Computed values

Compound  Space group  System  Functional  Result
monoclinic GeNi2Pt2Si3  Pm  (001) plane strained biaxially by +1.6%  PET-OMat-S (machine-learned potential)  strain energy 4.753 meV/atom; average in-plane stress (tensile positive) 3.324 GPa
t-hafnium(IV) oxide  -  strained +4.5% in shear between [001] and [100]  PBE  strain energy 0.396 meV/atom; shearing stress (τ) 0.253 GPa
MgZn3O4  P3m1  -2.4% biaxial strain in the (0001) plane  rigid-ion Morse (force field)  strain energy 8.099 meV/atom; average in-plane stress (tensile positive) -4.791 GPa
orthorhombic CuSn4  Ccce  (001) plane strained biaxially by -1%  CHGNet 0.3.0 (machine-learned potential)  strain energy 0.314 meV/atom; average in-plane stress (tensile positive) -0.260 GPa